Calculated properties

Calculations on the aqueous oxidation of the Si-Si bond of Si(OH)3-SiH2PH2 (a cluster model of phosphorus-doped silicon) by HO2⁻ (3 further explicit waters, etchant at 1 mol/L, multistep oxidation) with r²SCAN-D4/SMD//B3LYP-D4 (remark: this method missed its lab check; the change with temperature is unreliable) yield a per-bond log10 TST rate (rate in s⁻¹) for 1 M etchant at T = 80 °C of 6.7.
With LC-ωPBE-D3(BJ)/SMD//B3LYP-D4, we obtain for the oxidation of the Ge–Si bond in GeH(SiH3)(OH)-SiH3 (a cluster model of SiGe) by aqueous H2O2 in the presence of HF (3 further explicit waters, etchant at 1 mol/L, its parts already together, multistep oxidation) (remark: this method missed its lab check; the change with temperature is unreliable; ωB97M-V's barriers for Ge and SiGe are far above those from measured etch rates) a log10 of the Eyring rate constant per bond (s⁻¹) at 80 °C and 1 M preassociated etchant of -6.0.
Calculations on the aqueous cleavage of the Ga-O bond of Ga(OH)2(H2O)-OSn(OH)3 (a cluster model of an oxide of In, Ga, Zn or Sn, such as IGZO or ITO) by water (3 further explicit waters, in pure water, hydrolysis) with PBE0-D3(BJ)/SMD//B3LYP-D4 (remark: this method missed its lab check; the change with temperature is unreliable; the metal has fewer neighbors than in many solids, so may react far more easily than its film; the metal may hold too few waters; ωB97M-V's barriers on metals are below measured ones; forms with a further bridge, which can be much lower, were left out) yield a common logarithm of the transition-state theory (TST) rate per bond per second in pure water at 80 °C of 8.5 and a common logarithm of the transition-state theory (TST) rate per bond per second in pure water at 160 °C of 9.4.
With ωB97M-V/C-PCM//B3LYP-D4, we obtain for the aqueous cleavage of the Si-C bond of SiF3-CH2NH2 (a cluster model of a low-k film, as made or after a plasma) by F⁻ (3 further explicit waters, etchant at 1 mol/L, associative path) (remark: this method missed its lab check; the change with temperature is unreliable) a per-bond log10 TST rate (rate in s⁻¹) for 1 M etchant at T = 80 °C of -3.1.
With r²SCAN-D4/SMD//B3LYP-D4, we obtain for the aqueous cleavage of the Si-O bond of Si(OH)3-OAs(OH)2 (a cluster model of arsenic-doped oxide) by OH⁻ with N(CH3)4⁺ (3 further explicit waters, etchant at 1 mol/L, its parts already together, associative path) (remark: this method missed its lab check; the change with temperature is unreliable) a log10 of the Eyring rate constant per bond (s⁻¹) at 80 °C and 1 M preassociated etchant of 6.2.
Calculations on Si nitride Si-N scission by HF (Si(OH)3-NHSiH3 cluster, aqueous phase) (1 further explicit water, etchant at 1 mol/L, associative path) with PBE0-D3(BJ)/SMD//B3LYP-D4 (remark: this method missed its lab check; the change with temperature is unreliable; ωB97M-V's Si-N barriers are far below those from measured etch rates) yield a per-bond log10 TST rate (rate in s⁻¹) for 1 M etchant at T = 80 °C of 2.1.
Calculations on Si–N bond cleavage in the silicon nitride cluster model Si(NHSiH3)(OH)2-NHSiH3 by two HF molecules in aqueous solution (3 further explicit waters, etchant at 1 mol/L, its parts already together, associative path) with LC-ωPBE-D3(BJ)/SMD//B3LYP-D4 (remark: this method missed its lab check; the change with temperature is unreliable; ωB97M-V's Si-N barriers are far below those from measured etch rates) yield a log10 of the Eyring rate constant per bond (s⁻¹) at 80 °C and 1 M preassociated etchant of 4.4.
With ωB97M-V/C-PCM//B3LYP-D4, we obtain for the splitting of the silicon–hydrogen bond of Si(SiH3)3–H (a cluster mimicking silicon) by HF dissolved in water (1 further explicit water, etchant at 1 mol/L, direct path with no adduct) (remark: this method missed its lab check; the change with temperature is unreliable) a per-bond log10 TST rate (rate in s⁻¹) for 1 M etchant at T = 80 °C of -13.5.